DFT results

| Compound | System | Theory | Height gain of the CuH after 136.3 fs [Å] |
|---|---|---|---|
| initially bare Cu(111), then modified (added H: 4.6 per nm²) | recoil ejection of CuH from the surface, kick along the outward normal to the group CuH as a whole with ligands that it shared with its neighbours, which has 9 Cu-Cu, 1 Cu-H and 2 H-Cu bonds to the surface and whose Cu lies 0.91 Å below the highest atom, 0.66 nm² cell at 0 K, one trajectory after a recoil of 5.276 eV | r2SCAN molecular dynamics | 3.51 |